compound	symmetry	case	functional	remark	conduction band minimum below the vacuum level [eV]	measured
ordered ZnSe0.4Te0.6(11-20) slab	#160	6.4 Å film	PBE	-	3.66	-
Ga2AlP2As	Imm2	(010) surface, 7.8 Å film	r²SCAN	-	4.19	-
ordered W0.5Mo0.5S2	#6	free-standing 2D crystal, 2 layers	PBE+D3(BJ)	doubtful	4.15	-
sodium iodide	-	slab cut parallel to the (110) plane, about 11 Å thick	HSE06@PBE	-	2.10	-
barium antimonate(11-20) slab	#162	5.4 Å film	PBE	-	3.74	-
SrH2	-	(001) film, about 14 Å thick, with Br for the outermost H	HSE06	-	2.28	-
cesium triiodide(001) slab	#62	10.5 Å film	PBEsol	-	4.18	-
InBP2	R3m	(11-20) surface, 7.3 Å film	PBEsol	-	4.48	-
ordered AlP0.5Sb0.5(11-20) slab	#156	10.2 Å film	PBEsol	-	4.06	-
HfZrTi2O8	Imm2	(100) surface, 10.1 Å film	HSE03	-	4.94	-
WSSe	-	sheet	r²SCAN+D3(BJ)-ATM	doubtful	3.44	-
Ga2 N1 P1(11-20) slab	#156	7.1 Å film	PBEsol	-	4.26	-
Sc2GaAlN4	P3m1	(11-20) surface, 5.0 Å film	PBEsol	-	2.70	-
As1 Ga2 N1(11-20) slab	#160	3.6 Å film	PBE	-	3.75	-
zirconium dioxide(100) slab	#29	10.5 Å film	PBE	-	3.61	ZrO2 (phase not stated): electron affinity = 2.07 eV
barium hexafluorostannate(11-20) slab	#148	11.4 Å film	HSEsol	-	3.80	-
S4 Sn1 Zr1	#10	free-standing 2D crystal, 1 layer	optB88-vdW	-	6.40	-
indium monosulfide	#160	free-standing 2D crystal, 1 layer	LAK	-	4.19	-
Ge1 Sb2 Se1 Te3	#160	free-standing 2D crystal, 1 layer	LDA	doubtful	3.75	-
ZnSe	-	(110) film, about 8 Å thick, with O for the outermost Se	revPBE	-	4.64	-
ordered ZnS0.75Se0.25(11-20) slab	#156	7.7 Å film	PBEsol	-	3.54	-
ZrHfO4	I-4m2	(100) surface, 8.0 Å film	revPBE	-	2.58	-
orthorhombic zinc silicon nitride(100) slab	-	7.9 Å film	PBE	-	3.33	-
Cd1 Mo1 O6 Te1	#113	free-standing 2D crystal, 1 layer	TPSS	-	4.76	-
O3 Pd1 Sr2	-	slab cut parallel to the (001) plane, about 13 Å thick, with Ca for the outermost Sr	rev-vdW-DF2	-	3.40	-
Pd1 S1 Se1(010) slab	#14	11.5 Å film	HSE06	-	4.73	-
ordered Sn0.25Si0.25Ge0.5(11-20) slab	#160	6.2 Å film, hydrogen-capped	PBEsol	-	3.42	-
Al2GaAs3	Imm2	(010) surface, 12.2 Å film	PBEsol	-	4.20	-
Al1 Ga2 In1 Sb4(11-20) slab	#160	4.4 Å film	PBEsol	-	3.82	-
tin dioxide	-	slab cut parallel to the (110) plane, about 7 Å thick, with Hf for the outermost Sn	PBEsol	-	4.44	-
Bi1 Sb1 Te3	#11	free-standing 2D crystal, 1 layer	HSEsol	-	4.28	-
Mo3Se2STe3	-	sheet	WC	doubtful	3.99	-